Relaxed structures from a DFT study of interstitial Si at the threading edge (a-type) dislocation in SiC (P63mc)

They can include metastable forms and reference structures, such as a clean host or a free molecule. Learned potentials proposed many of the starting structures, and made any amorphous part.

The defect in the perfect supercell (C240Si241, charge +1, net moment 1 μB), relaxed in r2SCAN:
481
Lattice="15.3883 -15.992 0 15.3883 15.992 0 0 0 10.0766" pbc="T T T"
Si 13.842 -13.275 0.017
Si 16.944 -13.274 0.016
Si 12.306 -10.637 0.008
Si 15.392 -10.635 0.009
Si 18.477 -10.637 0.004
Si 7.692 -7.992 0.001
Si 10.769 -7.984 0.004
Si 13.85 -7.981 0.004
Si 16.932 -7.981 0.003
Si 20.012 -7.986 -0.001
Si 6.155 -5.333 0
Si 9.232 -5.327 0.002
Si 12.311 -5.324 0.002
Si 15.391 -5.324 0.001
Si 18.471 -5.325 0
Si 4.623 -2.67 0.003
Si 7.695 -2.667 0.001
Si 10.772 -2.666 0
Si 13.851 -2.666 0
Si 16.93 -2.665 -0.001
Si 3.096 0.01 0.009
Si 6.162 0.001 0.003
Si 9.235 -0.004 -0.001
Si 21.547 -0.002 0
Si 24.622 0.003 0.007
Si 27.706 0.001 0.025
Si 4.625 2.677 0.004
Si 7.697 2.662 -0.001
Si 23.081 2.669 0.003
Si 26.153 2.685 0.009
Si 6.16 5.335 -0.001
Si 21.544 5.328 0
Si 24.617 5.343 0.004
Si 14.839 14.316 1.494
C 13.874 12.823 1.683
C 15.53 -15.795 1.873
C 13.844 -13.268 1.902
C 16.961 -13.246 1.901
C 12.305 -10.629 1.896
C 15.395 -10.628 1.897
C 18.484 -10.626 1.892
C 7.69 -7.986 1.889
C 10.768 -7.98 1.892
C 13.85 -7.978 1.893
C 16.933 -7.978 1.892
C 20.014 -7.981 1.887
C 6.153 -5.329 1.889
C 9.23 -5.324 1.89
C 12.31 -5.322 1.89
C 15.391 -5.322 1.89
C 18.472 -5.323 1.888
C 21.55 -5.326 1.885
C 24.624 -5.338 1.878
C 4.61 -2.664 1.894
C 7.69 -2.665 1.89
C 10.77 -2.664 1.889
C 13.851 -2.664 1.888
C 16.931 -2.664 1.888
C 20.012 -2.664 1.887
C 23.093 -2.665 1.886
C 26.181 -2.661 1.885
C 3.104 0.016 1.897
C 6.162 0.001 1.891
C 9.234 -0.004 1.888
C 12.312 -0.006 1.886
C 15.391 -0.006 1.886
C 18.471 -0.005 1.887
C 21.548 -0.002 1.888
C 24.619 0.007 1.895
C 27.603 0.137 1.9
C 4.625 2.677 1.892
C 7.695 2.66 1.887
C 10.771 2.654 1.884
C 13.851 2.651 1.883
C 16.931 2.651 1.884
C 20.01 2.655 1.887
C 23.08 2.671 1.891
C 26.129 2.732 1.894
C 6.161 5.335 1.887
C 9.23 5.314 1.882
C 12.309 5.306 1.878
C 15.392 5.304 1.879
C 18.477 5.304 1.883
C 21.545 5.329 1.888
C 24.609 5.358 1.892
C 13.849 7.947 1.869
C 16.951 7.934 1.876
C 7.697 7.993 1.883
C 10.761 7.957 1.874
C 20.009 7.987 1.886
C 15.438 10.51 1.865
C 12.286 10.581 1.869
C 18.468 10.643 1.887
C 16.892 13.322 1.883
Si 15.419 -14.088 2.542
Si 13.848 -11.497 2.53
Si 16.949 -11.489 2.529
Si 9.228 -8.865 2.523
Si 12.309 -8.858 2.525
Si 15.392 -8.855 2.525
Si 18.477 -8.857 2.522
Si 21.546 -8.879 2.517
Si 7.694 -6.214 2.521
Si 10.771 -6.207 2.522
Si 13.851 -6.204 2.523
Si 16.931 -6.205 2.521
Si 20.011 -6.209 2.518
Si 23.083 -6.222 2.513
Si 6.157 -3.556 2.523
Si 9.233 -3.551 2.521
Si 21.55 -3.552 2.517
Si 24.628 -3.559 2.514
Si 12.311 -3.548 2.521
Si 15.391 -3.548 2.52
Si 18.471 -3.549 2.519
Si 4.636 -0.885 2.526
Si 7.699 -0.889 2.521
Si 10.774 -0.89 2.519
Si 13.852 -0.89 2.518
Si 16.931 -0.89 2.518
Si 20.009 -0.89 2.519
Si 23.084 -0.887 2.52
Si 26.153 -0.873 2.534
Si 3.087 1.811 2.529
Si 6.16 1.78 2.521
Si 9.234 1.771 2.518
Si 12.311 1.768 2.516
Si 15.391 1.767 2.516
Si 18.471 1.768 2.517
Si 21.547 1.774 2.52
Si 24.617 1.793 2.524
Si 27.653 1.88 2.535
Si 7.694 4.436 2.517
Si 10.769 4.427 2.513
Si 13.85 4.423 2.512
Si 16.934 4.423 2.514
Si 20.013 4.428 2.518
Si 23.082 4.449 2.522
Si 4.623 4.458 2.522
Si 26.144 4.489 2.526
Si 9.225 7.087 2.511
Si 12.304 7.075 2.506
Si 15.396 7.071 2.507
Si 18.484 7.071 2.514
Si 21.548 7.105 2.519
Si 10.753 9.725 2.501
Si 13.842 9.707 2.496
Si 16.966 9.686 2.509
Si 20.014 9.761 2.52
Si 15.41 12.222 2.527
Si 12.298 12.361 2.486
Si 18.483 12.413 2.527
Si 1.596 -0.839 2.571
Si 29.18 -0.331 2.712
C 15.4 -14.178 4.436
C 13.851 -11.521 4.424
C 16.933 -11.521 4.423
C 9.231 -8.872 4.417
C 12.31 -8.866 4.42
C 15.391 -8.865 4.42
C 18.471 -8.869 4.417
C 21.544 -8.882 4.412
C 7.692 -6.214 4.415
C 10.77 -6.209 4.417
C 13.85 -6.207 4.417
C 16.931 -6.208 4.416
C 20.009 -6.212 4.413
C 23.084 -6.221 4.407
C 6.149 -3.553 4.417
C 21.55 -3.552 4.411
C 24.627 -3.557 4.407
C 9.229 -3.55 4.415
C 12.31 -3.548 4.415
C 15.39 -3.548 4.414
C 18.471 -3.549 4.413
C 1.529 -0.877 4.439
C 4.614 -0.887 4.419
C 7.692 -0.888 4.415
C 10.771 -0.889 4.413
C 13.851 -0.889 4.412
C 16.931 -0.889 4.412
C 20.011 -0.889 4.413
C 23.089 -0.888 4.415
C 26.168 -0.88 4.426
C 3.078 1.788 4.422
C 6.154 1.777 4.416
C 9.231 1.773 4.412
C 12.31 1.771 4.41
C 15.391 1.771 4.41
C 18.471 1.772 4.412
C 21.549 1.775 4.414
C 24.625 1.785 4.42
C 27.693 1.812 4.432
C 4.617 4.45 4.416
C 7.692 4.438 4.411
C 10.77 4.433 4.407
C 13.851 4.431 4.406
C 16.932 4.431 4.408
C 20.012 4.434 4.412
C 23.085 4.446 4.416
C 26.157 4.465 4.422
C 9.229 7.097 4.405
C 12.308 7.091 4.4
C 15.392 7.09 4.402
C 18.475 7.091 4.408
C 21.547 7.107 4.414
C 13.849 9.75 4.391
C 16.938 9.747 4.399
C 10.765 9.756 4.393
C 20.006 9.769 4.413
C 12.317 12.433 4.385
C 15.382 12.415 4.395
C 18.454 12.437 4.42
C 29.231 -0.822 4.493
Si 12.307 -10.638 5.046
Si 15.392 -10.636 5.047
Si 18.474 -10.641 5.043
Si 7.692 -7.991 5.04
Si 10.769 -7.983 5.042
Si 13.85 -7.98 5.043
Si 16.932 -7.981 5.042
Si 20.01 -7.986 5.038
Si 6.154 -5.331 5.04
Si 9.231 -5.325 5.04
Si 12.31 -5.322 5.04
Si 15.391 -5.322 5.04
Si 18.471 -5.324 5.038
Si 21.548 -5.328 5.035
Si 24.622 -5.339 5.027
Si 4.615 -2.665 5.041
Si 7.693 -2.664 5.04
Si 10.771 -2.663 5.039
Si 13.851 -2.663 5.038
Si 16.931 -2.663 5.038
Si 20.01 -2.664 5.037
Si 23.087 -2.666 5.035
Si 26.162 -2.668 5.024
Si 3.089 0.015 5.048
Si 6.159 0.003 5.041
Si 9.234 -0.002 5.038
Si 12.312 -0.003 5.036
Si 15.391 -0.004 5.036
Si 18.47 -0.003 5.037
Si 21.547 -0.001 5.039
Si 24.619 0.008 5.043
Si 4.623 2.676 5.042
Si 7.696 2.664 5.037
Si 10.772 2.658 5.034
Si 13.851 2.655 5.033
Si 16.931 2.656 5.034
Si 20.009 2.659 5.037
Si 23.082 2.67 5.041
Si 6.159 5.334 5.037
Si 9.232 5.322 5.032
Si 12.31 5.315 5.029
Si 15.391 5.313 5.029
Si 18.472 5.316 5.034
Si 21.545 5.329 5.038
Si 24.617 5.345 5.044
Si 7.696 7.993 5.032
Si 10.769 7.98 5.024
Si 13.849 7.971 5.021
Si 16.934 7.969 5.029
Si 20.007 7.987 5.036
Si 12.304 10.639 5.002
Si 15.393 10.62 5.017
Si 18.466 10.646 5.035
Si 13.845 13.333 4.998
Si 16.912 13.322 5.038
Si 15.397 -15.949 5.084
Si 13.847 -13.292 5.051
Si 16.941 -13.292 5.051
Si 27.668 0.044 5.09
Si 26.148 2.692 5.052
C 13.849 -13.307 6.939
C 16.933 -13.307 6.937
C 12.309 -10.646 6.934
C 15.391 -10.646 6.935
C 18.471 -10.648 6.931
C 7.691 -7.991 6.928
C 10.77 -7.987 6.93
C 13.85 -7.985 6.931
C 16.931 -7.986 6.93
C 20.01 -7.989 6.926
C 6.15 -5.33 6.928
C 9.229 -5.327 6.928
C 12.31 -5.325 6.929
C 15.39 -5.325 6.928
C 18.47 -5.326 6.926
C 21.549 -5.329 6.923
C 24.623 -5.337 6.917
C 4.607 -2.665 6.929
C 7.688 -2.665 6.928
C 10.769 -2.665 6.927
C 13.85 -2.665 6.926
C 16.931 -2.665 6.926
C 20.01 -2.665 6.925
C 23.088 -2.667 6.923
C 26.161 -2.671 6.915
C 3.08 0.006 6.933
C 6.154 0 6.929
C 9.231 -0.003 6.926
C 12.311 -0.004 6.925
C 15.391 -0.005 6.924
C 18.471 -0.004 6.925
C 21.549 -0.001 6.927
C 24.623 0.004 6.932
C 4.619 2.671 6.93
C 7.693 2.662 6.926
C 10.771 2.657 6.922
C 13.851 2.655 6.921
C 16.931 2.656 6.922
C 20.009 2.66 6.925
C 23.084 2.668 6.929
C 26.156 2.678 6.94
C 6.158 5.332 6.926
C 9.232 5.321 6.92
C 12.31 5.316 6.917
C 15.391 5.315 6.917
C 18.471 5.318 6.922
C 21.545 5.33 6.926
C 24.619 5.34 6.931
C 7.696 7.993 6.921
C 10.768 7.979 6.912
C 13.85 7.976 6.909
C 16.934 7.975 6.915
C 20.005 7.991 6.924
C 12.297 10.637 6.881
C 15.401 10.631 6.892
C 18.463 10.656 6.923
C 13.846 13.319 6.925
C 15.392 -15.978 6.982
C 27.688 0.016 6.963
C 16.904 13.33 6.955
Si 26.16 -4.454 7.54
Si 27.68 -1.776 7.548
Si 10.771 6.203 7.548
Si 13.85 6.197 7.545
Si 16.931 6.197 7.549
Si 15.393 8.849 7.537
Si 9.235 8.876 7.548
Si 12.306 8.857 7.533
Si 13.845 11.488 7.478
Si 16.922 11.529 7.548
Si 12.303 -12.417 7.568
Si 15.392 -12.416 7.568
Si 18.478 -12.419 7.564
Si 10.767 -9.76 7.563
Si 13.849 -9.758 7.565
Si 16.933 -9.758 7.563
Si 20.013 -9.763 7.559
Si 9.23 -7.102 7.56
Si 12.31 -7.099 7.562
Si 15.391 -7.098 7.561
Si 18.471 -7.1 7.559
Si 21.549 -7.105 7.555
Si 4.614 -4.446 7.557
Si 7.692 -4.441 7.559
Si 10.771 -4.44 7.559
Si 13.85 -4.439 7.559
Si 16.931 -4.439 7.558
Si 20.009 -4.44 7.556
Si 23.086 -4.444 7.552
Si 3.079 -1.772 7.559
Si 6.154 -1.776 7.56
Si 9.232 -1.778 7.558
Si 12.311 -1.779 7.557
Si 15.391 -1.779 7.557
Si 18.47 -1.779 7.557
Si 21.547 -1.778 7.556
Si 24.619 -1.776 7.554
Si 1.562 0.917 7.562
Si 4.626 0.897 7.562
Si 7.697 0.887 7.558
Si 10.773 0.882 7.556
Si 13.851 0.88 7.555
Si 16.93 0.881 7.555
Si 20.008 0.884 7.557
Si 23.081 0.891 7.561
Si 26.145 0.905 7.581
Si 29.223 0.919 7.572
Si 9.235 3.546 7.554
Si 12.312 3.54 7.551
Si 15.391 3.539 7.552
Si 18.469 3.542 7.555
Si 6.162 3.558 7.558
Si 21.543 3.553 7.559
Si 24.614 3.566 7.564
Si 7.698 6.217 7.554
Si 20.005 6.212 7.556
Si 23.079 6.224 7.56
Si 18.466 8.87 7.552
Si 21.541 8.883 7.558
Si 15.363 14.22 7.567
C 13.847 11.408 9.333
C 21.551 -7.105 9.449
C 26.166 -4.457 9.44
C 23.089 -4.443 9.447
C 27.684 -1.794 9.449
C 1.577 0.927 9.45
C 10.772 0.88 9.45
C 13.851 0.878 9.449
C 16.931 0.879 9.449
C 9.233 3.543 9.448
C 12.311 3.537 9.445
C 15.391 3.535 9.445
C 18.471 3.539 9.448
C 7.698 6.215 9.448
C 10.77 6.195 9.441
C 13.851 6.19 9.438
C 16.933 6.191 9.442
C 20.005 6.212 9.45
C 12.303 8.836 9.428
C 15.398 8.834 9.429
C 9.236 8.874 9.443
C 18.466 8.87 9.447
C 16.919 11.526 9.446
C 12.303 -12.416 9.461
C 15.393 -12.418 9.463
C 18.48 -12.416 9.457
C 10.767 -9.76 9.457
C 13.85 -9.759 9.459
C 16.933 -9.759 9.457
C 20.014 -9.762 9.452
C 9.229 -7.102 9.454
C 12.309 -7.1 9.456
C 15.391 -7.1 9.455
C 18.472 -7.101 9.453
C 4.61 -4.444 9.453
C 7.689 -4.441 9.453
C 10.769 -4.441 9.454
C 13.85 -4.441 9.453
C 16.931 -4.441 9.452
C 20.011 -4.441 9.45
C 3.078 -1.77 9.456
C 6.152 -1.777 9.455
C 9.23 -1.779 9.453
C 12.31 -1.781 9.452
C 15.39 -1.781 9.451
C 18.471 -1.78 9.451
C 21.549 -1.778 9.451
C 24.622 -1.776 9.45
C 4.622 0.894 9.457
C 7.695 0.885 9.452
C 20.01 0.882 9.451
C 23.087 0.89 9.456
C 26.165 0.896 9.469
C 29.224 0.929 9.466
C 6.16 3.556 9.453
C 21.544 3.552 9.453
C 24.616 3.564 9.456
C 23.078 6.225 9.454
C 21.54 8.885 9.452
C 15.353 14.212 9.62
Si 13.713 13.109 9.941
Si 15.404 -15.834 10.038
Si 21.548 -5.329 10.073
Si 24.62 -5.342 10.067
Si 20.009 -2.666 10.075
Si 23.083 -2.667 10.074
Si 26.141 -2.679 10.074
Si 12.312 -0.006 10.074
Si 15.391 -0.007 10.074
Si 18.47 -0.006 10.075
Si 10.772 2.654 10.072
Si 13.851 2.651 10.071
Si 16.931 2.652 10.072
Si 20.009 2.657 10.075
Si 9.232 5.317 10.071
Si 12.31 5.308 10.067
Si 15.392 5.306 10.067
Si 18.473 5.311 10.072
Si 7.696 7.992 10.071
Si 10.763 7.964 10.064
Si 13.849 7.957 10.058
Si 16.938 7.957 10.066
Si 20.008 7.986 10.074
Si 12.291 10.592 10.054
Si 15.395 10.59 10.052
Si 18.471 10.641 10.074
Si 16.981 13.284 10.071

The defect in the perfect supercell (C240Si241), relaxed in r2SCAN:
481
Lattice="15.3883 -15.992 0 15.3883 15.992 0 0 0 10.0766" pbc="T T T"
Si 12.289 -10.659 0.004
Si 15.403 -10.689 0.022
Si 18.53 -10.583 -0.001
Si 10.765 -8.001 0.001
Si 13.854 -8.02 0
Si 16.924 -8.006 -0.001
Si 20.025 -7.971 0
Si 15.385 -5.342 0
Si 18.46 -5.337 0.001
Si 21.542 -5.326 0.003
Si 24.611 -5.337 0.005
Si 13.85 -2.675 -0.001
Si 16.92 -2.673 0.001
Si 19.99 -2.671 0.003
Si 23.061 -2.671 0.007
Si 26.124 -2.682 0.011
Si 15.386 -0.006 0
Si 18.45 -0.005 0.002
Si 21.507 -0.005 0.006
Si 24.546 -0.009 0.011
Si 27.53 -0.031 0.042
Si 13.855 2.663 -0.001
Si 16.922 2.664 0.001
Si 19.988 2.664 0.003
Si 23.051 2.662 0.005
Si 26.101 2.654 0.008
Si 12.318 5.33 -0.001
Si 15.389 5.332 0
Si 18.46 5.332 0.001
Si 21.532 5.331 0.002
Si 24.605 5.33 0.003
Si 7.701 7.999 0
Si 10.772 7.991 0.002
Si 13.849 7.997 0.002
Si 16.925 8 0
Si 23.076 7.995 -0.001
Si 12.295 10.648 0.006
Si 15.383 10.666 0.003
Si 13.802 13.295 0.009
Si 13.695 -13.323 0.069
Si 17.215 -13.201 0.061
Si 30.385 -0.187 0.201
C 13.823 -13.334 1.914
C 16.966 -13.326 1.894
C 12.302 -10.67 1.891
C 15.389 -10.677 1.893
C 18.486 -10.647 1.884
C 10.768 -8.004 1.889
C 13.849 -8.012 1.888
C 16.927 -8.005 1.888
C 20.011 -7.991 1.888
C 6.155 -5.334 1.883
C 9.234 -5.338 1.886
C 12.311 -5.343 1.887
C 15.385 -5.342 1.889
C 18.461 -5.338 1.889
C 21.538 -5.332 1.891
C 24.612 -5.337 1.893
C 4.62 -2.669 1.871
C 7.702 -2.672 1.881
C 10.777 -2.675 1.885
C 13.849 -2.675 1.888
C 16.92 -2.674 1.889
C 19.992 -2.672 1.892
C 23.064 -2.671 1.896
C 26.135 -2.676 1.901
C 3.083 0.003 1.859
C 6.181 -0.005 1.876
C 9.25 -0.007 1.883
C 12.318 -0.007 1.886
C 15.386 -0.006 1.889
C 18.453 -0.005 1.891
C 21.52 -0.005 1.894
C 24.583 -0.009 1.901
C 27.64 -0.019 1.925
C 4.645 2.667 1.871
C 7.715 2.662 1.881
C 10.784 2.661 1.885
C 13.853 2.662 1.888
C 16.922 2.663 1.889
C 19.992 2.663 1.891
C 23.063 2.661 1.894
C 26.137 2.658 1.896
C 6.169 5.332 1.883
C 9.242 5.328 1.886
C 12.315 5.329 1.888
C 15.388 5.331 1.889
C 18.461 5.331 1.889
C 21.535 5.329 1.89
C 24.611 5.326 1.892
C 7.696 7.994 1.889
C 10.771 7.992 1.89
C 13.848 7.997 1.89
C 16.924 7.999 1.889
C 20.001 7.996 1.887
C 23.078 7.992 1.888
C 12.299 10.654 1.895
C 15.383 10.664 1.891
C 18.463 10.664 1.885
C 13.824 13.315 1.902
C 16.921 13.329 1.88
C 30.716 -0.039 1.998
Si 15.388 -14.223 2.507
Si 13.84 -11.549 2.533
Si 16.946 -11.532 2.518
Si 9.227 -8.889 2.521
Si 12.305 -8.892 2.523
Si 15.389 -8.892 2.524
Si 18.475 -8.876 2.523
Si 21.549 -8.884 2.519
Si 7.692 -6.223 2.517
Si 10.77 -6.227 2.519
Si 13.848 -6.232 2.52
Si 16.924 -6.227 2.52
Si 20.003 -6.218 2.522
Si 23.076 -6.223 2.523
Si 6.159 -3.557 2.51
Si 9.238 -3.562 2.515
Si 12.313 -3.565 2.518
Si 15.385 -3.564 2.52
Si 18.457 -3.561 2.522
Si 21.53 -3.558 2.525
Si 24.601 -3.563 2.529
Si 1.543 -0.894 2.509
Si 4.635 -0.894 2.492
Si 7.712 -0.897 2.514
Si 10.782 -0.898 2.517
Si 13.851 -0.897 2.519
Si 16.92 -0.896 2.521
Si 19.988 -0.895 2.525
Si 23.053 -0.896 2.531
Si 26.113 -0.904 2.548
Si 3.118 1.767 2.514
Si 6.18 1.771 2.509
Si 9.249 1.77 2.515
Si 12.318 1.771 2.518
Si 15.387 1.772 2.52
Si 18.457 1.772 2.522
Si 21.526 1.772 2.525
Si 24.595 1.768 2.529
Si 27.66 1.757 2.545
Si 4.635 4.443 2.513
Si 7.707 4.439 2.515
Si 10.779 4.438 2.518
Si 13.852 4.44 2.52
Si 16.924 4.441 2.521
Si 19.996 4.44 2.522
Si 23.07 4.438 2.523
Si 26.146 4.435 2.526
Si 9.235 7.104 2.52
Si 12.311 7.106 2.521
Si 15.387 7.108 2.521
Si 18.462 7.108 2.52
Si 21.538 7.106 2.52
Si 10.763 9.767 2.525
Si 13.844 9.773 2.523
Si 16.924 9.776 2.519
Si 20.002 9.774 2.516
Si 12.288 12.427 2.533
Si 15.378 12.441 2.524
Si 18.466 12.441 2.512
Si 29.173 -0.917 2.584
C 15.392 -14.213 4.4
C 13.847 -11.552 4.416
C 16.938 -11.531 4.389
C 9.229 -8.891 4.415
C 12.307 -8.893 4.416
C 15.389 -8.893 4.416
C 18.472 -8.88 4.412
C 21.546 -8.886 4.412
C 7.694 -6.225 4.411
C 10.772 -6.228 4.413
C 13.849 -6.232 4.415
C 16.925 -6.228 4.415
C 20.002 -6.219 4.415
C 23.076 -6.223 4.417
C 6.163 -3.56 4.405
C 9.239 -3.563 4.409
C 12.314 -3.566 4.412
C 15.386 -3.565 4.414
C 18.458 -3.561 4.416
C 21.532 -3.558 4.418
C 24.605 -3.561 4.422
C 1.556 -0.891 4.394
C 4.647 -0.899 4.377
C 7.714 -0.897 4.405
C 10.783 -0.899 4.41
C 13.852 -0.899 4.413
C 16.921 -0.897 4.415
C 19.991 -0.895 4.418
C 23.06 -0.895 4.423
C 26.13 -0.899 4.435
C 3.102 1.771 4.392
C 6.173 1.772 4.404
C 9.246 1.77 4.409
C 12.317 1.77 4.412
C 15.388 1.771 4.414
C 18.458 1.771 4.416
C 21.53 1.771 4.419
C 24.605 1.77 4.423
C 27.68 1.765 4.426
C 4.627 4.44 4.407
C 7.703 4.438 4.41
C 10.778 4.438 4.412
C 13.851 4.439 4.414
C 16.924 4.44 4.415
C 19.998 4.439 4.416
C 23.074 4.437 4.418
C 26.152 4.434 4.42
C 9.234 7.104 4.414
C 12.311 7.106 4.415
C 15.386 7.108 4.415
C 18.462 7.107 4.414
C 21.539 7.105 4.414
C 10.764 9.768 4.419
C 13.845 9.774 4.418
C 16.924 9.776 4.414
C 20.003 9.772 4.411
C 12.294 12.433 4.426
C 15.381 12.444 4.42
C 18.468 12.439 4.408
C 29.202 -0.9 4.454
Si 13.837 -13.334 5.028
Si 16.947 -13.308 4.984
Si 12.305 -10.669 5.042
Si 15.393 -10.67 5.041
Si 18.479 -10.656 5.03
Si 10.768 -8.004 5.039
Si 13.849 -8.008 5.041
Si 16.928 -8.003 5.04
Si 20.009 -7.993 5.037
Si 6.157 -5.334 5.033
Si 9.234 -5.338 5.035
Si 12.311 -5.342 5.037
Si 15.386 -5.341 5.038
Si 18.462 -5.337 5.04
Si 21.539 -5.333 5.041
Si 24.613 -5.336 5.044
Si 4.627 -2.669 5.025
Si 7.703 -2.672 5.031
Si 10.777 -2.675 5.035
Si 13.85 -2.675 5.037
Si 16.922 -2.674 5.039
Si 19.994 -2.671 5.042
Si 23.067 -2.671 5.045
Si 3.115 -0.017 4.992
Si 6.177 -0.008 5.024
Si 9.248 -0.008 5.032
Si 12.318 -0.008 5.036
Si 15.387 -0.007 5.038
Si 18.456 -0.006 5.041
Si 21.526 -0.006 5.044
Si 4.636 2.661 5.03
Si 7.71 2.66 5.031
Si 10.781 2.66 5.035
Si 13.852 2.661 5.037
Si 16.923 2.662 5.039
Si 19.994 2.662 5.041
Si 23.068 2.66 5.044
Si 26.144 2.656 5.05
Si 6.165 5.329 5.034
Si 9.239 5.327 5.036
Si 12.314 5.328 5.038
Si 15.387 5.33 5.039
Si 18.461 5.33 5.039
Si 21.536 5.328 5.04
Si 24.613 5.325 5.042
Si 7.695 7.993 5.039
Si 10.77 7.992 5.04
Si 13.848 7.996 5.04
Si 16.924 7.998 5.038
Si 20.001 7.996 5.037
Si 23.079 7.992 5.037
Si 12.302 10.657 5.045
Si 15.384 10.665 5.041
Si 18.465 10.663 5.035
Si 16.928 13.329 5.036
Si 15.391 15.972 5.021
Si 26.141 -2.673 5.053
Si 24.596 -0.008 5.052
Si 27.67 -0.01 5.069
Si 13.833 13.319 5.062
C 16.98 -13.274 6.831
C 13.813 -13.322 6.902
C 12.302 -10.667 6.93
C 15.395 -10.691 6.931
C 18.488 -10.646 6.917
C 10.768 -8.003 6.927
C 13.85 -8.015 6.93
C 16.928 -8.008 6.928
C 20.012 -7.988 6.923
C 6.158 -5.336 6.922
C 9.235 -5.339 6.924
C 12.312 -5.345 6.926
C 15.387 -5.343 6.927
C 18.462 -5.337 6.928
C 21.54 -5.33 6.928
C 24.614 -5.334 6.932
C 4.63 -2.672 6.915
C 7.706 -2.673 6.919
C 10.78 -2.676 6.923
C 13.851 -2.676 6.926
C 16.922 -2.674 6.928
C 19.994 -2.671 6.93
C 23.068 -2.669 6.933
C 26.144 -2.671 6.938
C 0.045 -0.041 6.891
C 3.162 -0.031 6.852
C 6.191 -0.006 6.91
C 9.255 -0.008 6.919
C 12.32 -0.008 6.924
C 15.387 -0.007 6.926
C 18.455 -0.006 6.928
C 21.524 -0.005 6.931
C 24.596 -0.006 6.936
C 27.683 -0.001 6.944
C 4.646 2.664 6.92
C 7.716 2.662 6.919
C 10.785 2.661 6.923
C 13.853 2.661 6.926
C 16.923 2.662 6.928
C 19.993 2.662 6.929
C 23.064 2.661 6.932
C 26.136 2.657 6.938
C 6.169 5.333 6.922
C 9.242 5.329 6.924
C 12.315 5.329 6.926
C 15.388 5.33 6.927
C 18.461 5.33 6.928
C 21.535 5.328 6.928
C 24.612 5.325 6.93
C 7.697 7.996 6.927
C 10.772 7.993 6.928
C 13.848 7.996 6.929
C 16.924 7.997 6.927
C 20.002 7.995 6.926
C 23.079 7.992 6.926
C 12.302 10.657 6.933
C 15.384 10.663 6.931
C 18.466 10.66 6.923
C 13.836 13.319 6.946
C 16.933 13.321 6.928
Si 1.685 0.94 7.409
Si 15.396 -12.52 7.521
Si 12.289 -12.445 7.546
Si 18.504 -12.422 7.532
Si 4.62 -4.444 7.549
Si 3.091 -1.778 7.536
Si 6.171 -1.78 7.546
Si 4.659 0.884 7.547
Si 7.723 0.883 7.548
Si 6.184 3.555 7.549
Si 15.388 14.214 7.545
Si 10.764 -9.778 7.558
Si 13.857 -9.8 7.553
Si 16.932 -9.792 7.55
Si 20.023 -9.759 7.551
Si 9.231 -7.113 7.556
Si 12.312 -7.123 7.557
Si 15.388 -7.121 7.556
Si 18.467 -7.114 7.557
Si 21.549 -7.103 7.558
Si 10.775 -4.453 7.555
Si 13.849 -4.453 7.557
Si 16.923 -4.451 7.558
Si 7.698 -4.448 7.553
Si 19.999 -4.447 7.56
Si 23.076 -4.444 7.562
Si 26.151 -4.446 7.565
Si 9.244 -1.784 7.552
Si 12.315 -1.785 7.556
Si 15.386 -1.784 7.558
Si 18.457 -1.782 7.56
Si 21.529 -1.781 7.563
Si 24.603 -1.782 7.566
Si 27.681 -1.774 7.568
Si 10.787 0.883 7.554
Si 13.853 0.884 7.557
Si 16.921 0.885 7.559
Si 19.989 0.885 7.562
Si 23.058 0.883 7.565
Si 26.135 0.877 7.572
Si 29.271 0.901 7.554
Si 24.601 3.548 7.563
Si 9.25 3.552 7.553
Si 12.319 3.552 7.556
Si 15.388 3.553 7.558
Si 18.458 3.553 7.559
Si 21.529 3.552 7.561
Si 7.706 6.22 7.555
Si 10.778 6.217 7.558
Si 13.851 6.22 7.559
Si 16.924 6.221 7.558
Si 19.999 6.219 7.558
Si 23.074 6.216 7.559
Si 9.234 8.883 7.56
Si 12.308 8.881 7.561
Si 15.386 8.887 7.559
Si 18.464 8.886 7.556
Si 21.542 8.882 7.555
Si 13.839 11.545 7.566
Si 16.928 11.55 7.556
Si 15.636 -14.508 9.123
C 2.054 1.2 9.218
C 12.248 -12.426 9.449
C 18.613 -12.3 9.432
C 20.052 -9.724 9.445
C 4.616 -4.439 9.444
C 7.698 -4.449 9.447
C 3.08 -1.753 9.433
C 6.173 -1.782 9.442
C 9.246 -1.785 9.447
C 4.734 0.889 9.442
C 7.748 0.888 9.442
C 10.795 0.885 9.448
C 6.214 3.569 9.442
C 9.261 3.556 9.447
C 7.715 6.226 9.449
C 15.415 -12.55 9.461
C 10.759 -9.774 9.454
C 13.86 -9.818 9.454
C 16.933 -9.795 9.451
C 9.23 -7.113 9.451
C 12.314 -7.129 9.453
C 15.386 -7.122 9.452
C 18.465 -7.115 9.453
C 21.556 -7.092 9.452
C 10.776 -4.455 9.45
C 13.849 -4.454 9.452
C 16.921 -4.451 9.453
C 26.145 -4.453 9.46
C 19.997 -4.448 9.455
C 23.075 -4.442 9.457
C 12.316 -1.785 9.45
C 15.385 -1.784 9.453
C 18.454 -1.782 9.455
C 21.523 -1.782 9.458
C 24.59 -1.783 9.462
C 27.652 -1.791 9.466
C 13.855 0.885 9.451
C 16.918 0.886 9.453
C 19.979 0.887 9.456
C 23.028 0.887 9.459
C 26.044 0.883 9.465
C 28.957 0.887 9.488
C 12.322 3.554 9.451
C 15.389 3.555 9.453
C 18.456 3.555 9.454
C 21.523 3.555 9.455
C 24.586 3.556 9.457
C 10.781 6.218 9.452
C 13.853 6.221 9.453
C 16.924 6.223 9.453
C 19.997 6.222 9.453
C 23.071 6.219 9.454
C 9.235 8.883 9.454
C 12.306 8.877 9.455
C 15.387 8.888 9.454
C 18.462 8.89 9.451
C 21.54 8.885 9.45
C 13.828 11.529 9.46
C 16.922 11.563 9.451
C 15.342 14.177 9.454
Si 3.173 0.034 10.043
Si 6.154 -5.33 10.071
Si 9.233 -5.337 10.074
Si 12.313 -5.346 10.075
Si 4.622 -2.659 10.06
Si 7.704 -2.673 10.069
Si 10.779 -2.676 10.073
Si 6.225 -0.005 10.066
Si 9.265 -0.006 10.071
Si 12.323 -0.007 10.074
Si 4.699 2.674 10.056
Si 7.734 2.664 10.069
Si 10.79 2.662 10.073
Si 6.184 5.343 10.071
Si 9.248 5.33 10.074
Si 19.999 7.999 10.075
Si 18.462 10.669 10.072
Si 16.924 13.347 10.071
